Computed values

We ran r2SCAN+rVV10 on layered hexagonal (held flat) GaN with Lu on 8.33% of the cation sites (clamped to the wurtzite phase's (0001) plane at +2% biaxial strain, one quasi-random Ga44Lu4N48 cell) and found that its volume per cation is 22.70 Å^3, its ratio of the c to the a lattice parameter is 1.478 and its (σxx + σyy)/2 with z along the plane normal, tensile positive is -8.6 GPa. We ran r2SCAN+rVV10 on wurtzite AlN with substitutional Mg (4.17% of cations) and substitutional O (4.17% of anions) (0 GPa, one Al46Mg2N46O2 quasirandom supercell, lowest of the unconstrained ferroelectric switching paths found, 48 formula units) and found that its saddle-point volume per cation site is 21.23 Å^3, its axial ratio c/a at the transition state is 1.606 and its theoretical band gap (at the transition state) is 4.01 eV. When GaN:Sr,Ti (8.33 and 8.33 cat%, respectively), layered hexagonal structure with the layers fixed flat (relaxed lattice parameters and positions (zero stress), one Ga40Sr4Ti4N48 SQS, no configurational averaging) is calculated with r2SCAN+rVV10, the volume per cation is 23.42 Å^3 and the ratio of the c to the a lattice parameter is 1.377. When Y- and Nb-codoped o-ZrO2 (Pca2₁), Y at 12.5% and Nb at 12.5% of the cation sublattice (zero external stress, single Zr24Y4Nb4O64 SQS cell, concerted ferroelectric switching via tetragonal geometry) is calculated with r2SCAN+rVV10, the saddle-point volume per cation site is 34.34 Å^3 and the theoretical band gap (at the transition state) is 3.65 eV. When polar orthorhombic (Pca21) ZrO2 with Si on 6.25% of the cation sites ((111) film, in-plane biaxial strain 0%, a single quasi-random Zr30Si2O64 configuration) is calculated with r2SCAN+rVV10, the volume per cation is 33.78 Å^3, the average polar anion displacement relative to the fluorite structure is 0.218 Å and the (σxx + σyy)/2 with z along the plane normal, tensile positive is -0.9 GPa. When Pca2₁ Hf0.5Zr0.5O2 with 6.25% La on cation sites, compensated by vacancies on 1.56% of O sites (epitaxially strained to the (001) plane of the polar phase at -3% biaxial strain, in its own lowest-energy orientation, single Hf15Zr15La2O63 SQS) is calculated with r2SCAN+rVV10, the volume per cation is 33.61 Å^3 and the (σxx + σyy)/2 with z along the plane normal, tensile positive is -5.0 GPa. We ran r2SCAN+rVV10 on wurtzite AlN with Mg on 16.7% of the cation sites and Hf on 16.7% of the cation sites (stress-free, one quasi-random Al32Mg8Hf8N48 cell, lowest unconstrained path found for polarization reversal in 48 formula units) and found that its saddle-point volume per cation site is 23.02 Å^3, its axial ratio c/a at the transition state is 1.539 and its theoretical band gap (at the transition state) is 2.51 eV. When Y-doped wurtzite GaN with Y on 41.7% of cation sites (relaxed lattice parameters and positions (zero stress), one Ga28Y20N48 SQS, no configurational averaging) is calculated with r2SCAN+rVV10, the volume per cation is 27.57 Å^3, the ratio of the c to the a lattice parameter is 1.538 and the u_avg (wurtzite internal parameter) is 0.3935. When HfO2 in the polar orthorhombic Pca2_1 structure with Al replacing 3.12% and Gd replacing 3.12% of the cations, charge-balanced by vacancies on 1.56% of the O sites (0 GPa, one Hf30AlGdO63 quasirandom supercell, lowest of the unconstrained ferroelectric switching paths found, 32 formula units) is calculated with r2SCAN+rVV10 (remark: 4f levels left out), the saddle-point volume per cation site is 33.47 Å^3 and the theoretical band gap (at the transition state) is 4.67 eV. When layered hexagonal ZnO, held flat (epitaxially strained to the (0001) plane of the wurtzite phase at -3% biaxial strain) is calculated with r2SCAN+rVV10, the volume per cation is 21.52 Å^3, the ratio of the c to the a lattice parameter is 1.623 and the (σxx + σyy)/2 with z along the plane normal, tensile positive is -40.0 GPa. When wurtzite-phase AlN ((0001) film, equibiaxial strain -2%, lowest known unconstrained path from this search for polarization switching in 48 f.u.) is calculated with r2SCAN+rVV10, the saddle-point volume per cation site is 20.52 Å^3, the axial ratio c/a at the transition state is 1.684 and the theoretical band gap (at the transition state) is 4.71 eV. When monoclinic (P21/c) Hf0.5Zr0.5O2 with Ce on 6.25% of the cation sites (clamped to the polar phase's (111) plane at +2% biaxial strain, in its own lowest orientation, one quasi-random Hf15Zr15Ce2O64 cell) is calculated with r2SCAN+rVV10, the volume per cation is 34.04 Å^3 and the (σxx + σyy)/2 with z along the plane normal, tensile positive is -1.8 GPa. We ran r2SCAN+rVV10 on Be-doped wurtzite ZnO with Be on 8.33% of cation sites (relaxed lattice parameters and positions (zero stress), one Zn44Be4O48 SQS, no configurational averaging) and found that its volume per cation is 22.40 Å^3, its ratio of the c to the a lattice parameter is 1.612 and its u_avg (wurtzite internal parameter) is 0.3796. When polar orthorhombic (Pca21) HfO2 with Ti on 6.25% of the cation sites (epitaxially strained to the (111) plane of the polar phase at +2% biaxial strain, in its own lowest-energy orientation, single Hf30Ti2O64 SQS) is calculated with r2SCAN+rVV10, the volume per cation is 33.63 Å^3 and the (σxx + σyy)/2 with z along the plane normal, tensile positive is 5.9 GPa. We ran r2SCAN+rVV10 on AlN in the flat-layer P6_3/mmc-type hexagonal structure (planarity imposed), 16.7% of cation sites occupied by La (in-plane cell vectors of the wurtzite phase's (0001) plane scaled by +1% biaxial strain, one special quasi-random Al40La8N48 cell) and found that its volume per cation is 23.29 Å^3, its ratio of the c to the a lattice parameter is 1.528 and its (σxx + σyy)/2 with z along the plane normal, tensile positive is -11.6 GPa. We ran r2SCAN+rVV10 on polar orthorhombic (Pca21) ZrO2 with Nd on 6.25% of the cation sites and compensating vacancies on 1.56% of the O sites (stress-free, one quasi-random Zr30Nd2O63 cell, lowest unconstrained path found for polarization reversal in 32 formula units) (remark: 4f levels left out) and found that its saddle-point volume per cation site is 34.51 Å^3 and its theoretical band gap (at the transition state) is 4.01 eV. We ran r2SCAN+rVV10 on Sr and Ge co-doped wurtzite AlN (12.5% and 12.5% of cation sites, respectively) (relaxed lattice parameters and positions (zero stress), one Al36Sr6Ge6N48 SQS, no configurational averaging) and found that its volume per cation is 23.00 Å^3, its ratio of the c to the a lattice parameter is 1.604 and its u_avg (wurtzite internal parameter) is 0.3815. We ran r2SCAN+rVV10 on vacancy-compensated Al-doped HfO2 (monoclinic, P21/c) with 6.25% Al on cation sites and 1.56% vacancies on O sites (epitaxially strained to the (001) plane of the polar phase at +1% biaxial strain, in its own lowest-energy orientation, single Hf30Al2O63 SQS) and found that its volume per cation is 33.73 Å^3 and its (σxx + σyy)/2 with z along the plane normal, tensile positive is -3.7 GPa. When t-Hf0.5Zr0.5O2:Mg (P42/nmc) with 3.12% Mg on the cation sublattice and 1.56% charge-compensating V_O on the O sublattice (epitaxially strained to the (111) plane of the polar phase at +2% biaxial strain, in its own lowest-energy orientation, single Zr16Hf15MgO63 SQS) is calculated with r2SCAN+rVV10 (remark: the tetragonal cell is distorted, and is tetragonal only on average), the volume per cation is 33.74 Å^3 and the (σxx + σyy)/2 with z along the plane normal, tensile positive is 2.3 GPa. When P42/nmc ZrO2 containing 3.12 cation% Gd, 3.12 cation% Sc and compensating vacancies on 1.56% of O sites (relaxed lattice parameters and positions (zero stress), one Zr30GdScO63 SQS, no configurational averaging) is calculated with r2SCAN+rVV10, the volume per cation is 33.63 Å^3. When Pca2₁ Hf0.5Zr0.5O2 with 6.25% Al on cation sites, compensated by vacancies on 1.56% of O sites ((001) thin film, in-plane biaxial strain -3%, one Hf15Zr15Al2O63 quasirandom supercell, homogeneous ferroelectric switching along the polar/spacer layer-exchange path) is calculated with r2SCAN+rVV10, the saddle-point volume per cation site is 31.85 Å^3 and the theoretical band gap (at the transition state) is 4.01 eV. When Pca2₁ HfO2 with 3.12% Mg on cation sites, compensated by vacancies on 1.56% of O sites (epitaxially strained to the (111) plane of the polar phase at 0% biaxial strain, in its own lowest-energy orientation, single Hf31MgO63 SQS) is calculated with r2SCAN+rVV10, the volume per cation is 33.14 Å^3 and the (σxx + σyy)/2 with z along the plane normal, tensile positive is 0.4 GPa. We ran r2SCAN+rVV10 on polar orthorhombic (Pca21) HfO2 with La on 6.25% of the cation sites and compensating vacancies on 1.56% of the O sites (stress-free, one quasi-random Hf30La2O63 cell, uniform polarization reversal with oxygen crossing the cation planes, through Pbcm) and found that its saddle-point volume per cation site is 33.13 Å^3 and its theoretical band gap (at the transition state) is 3.95 eV. When Be-doped Al0.67Sc0.33N in the planar-constrained layered hexagonal phase (12.5% cation substitution, compensating vacancies at 4.17% of N sites) (relaxed lattice parameters and positions (zero stress), one Al26Sc16Be6N46 SQS, no configurational averaging) is calculated with r2SCAN+rVV10, the volume per cation is 21.61 Å^3 and the ratio of the c to the a lattice parameter is 1.264. We ran r2SCAN+rVV10 on Li and In co-doped wurtzite ZnO (25% and 25% of cation sites, respectively) (relaxed lattice parameters and positions (zero stress), one Zn24Li12In12O48 SQS, no configurational averaging) and found that its volume per cation is 24.16 Å^3, its ratio of the c to the a lattice parameter is 1.531 and its u_avg (wurtzite internal parameter) is 0.3964. When Pca2₁ ZrO2 with 6.25% Yb on cation sites, compensated by vacancies on 1.56% of O sites (relaxed lattice parameters and positions (zero stress), one Zr30Yb2O63 SQS, no configurational averaging) is calculated with r2SCAN+rVV10, the volume per cation is 34.17 Å^3 and the average polar anion displacement relative to the fluorite structure is 0.270 Å. We ran r2SCAN+rVV10 on antipolar orthorhombic (Pbca) HfO2 (clamped to the polar phase's (011) plane at +2% biaxial strain, in its own lowest orientation) and found that its volume per cation is 33.74 Å^3 and its (σxx + σyy)/2 with z along the plane normal, tensile positive is 9.4 GPa. We ran r2SCAN+rVV10 on P42/nmc tetragonal ZrO2 containing 6.25% yttrium and 6.25% niobium on the metal sites (epitaxially strained to the (001) plane of the polar phase at -2% biaxial strain, in its own lowest-energy orientation, single Zr28Y2Nb2O64 SQS) and found that its volume per cation is 33.48 Å^3 and its (σxx + σyy)/2 with z along the plane normal, tensile positive is -3.3 GPa. When Al-doped zinc-blende Ga0.75Sc0.25N (33.3% of cations replaced) (relaxed lattice parameters and positions (zero stress), one Ga20Al16Sc12N48 SQS, no configurational averaging) is calculated with r2SCAN+rVV10, the volume per cation is 23.41 Å^3. We ran r2SCAN+rVV10 on polar orthorhombic (Pca21) HfO2 with Fe on 12.5% of the cation sites and compensating vacancies on 3.12% of the O sites (stress-free, one quasi-random Hf28Fe4O62 cell) and found that its volume per cation is 32.94 Å^3, its average polar anion displacement relative to the fluorite structure is 0.256 Å and its M_tot per cell (spin only, FM start) is 20 μB. We ran r2SCAN+rVV10 on antipolar orthorhombic (Pbca) ZrO2 with Si on 6.25% of cation sites and uncompensated O vacancies on 1.56% of O sites (relaxed lattice parameters and positions (zero stress), one Zr30Si2O63 SQS, no configurational averaging) and found that its volume per cation is 33.47 Å^3. When layered La-doped Pca2₁ ZrO2, La on 12.5% of cation sites filling adjacent cation planes ⊥ b in turn, with compensating vacancies on 3.12% of O sites (polarization flipped uniformly in a stress-free Zr28La4O62 cell, Pbcm route with oxygen moving to the other side of the cation planes) is calculated with r2SCAN+rVV10 (remark: includes an atom's hop to another site), the saddle-point volume per cation site is 34.80 Å^3 and the theoretical band gap (at the transition state) is 3.73 eV.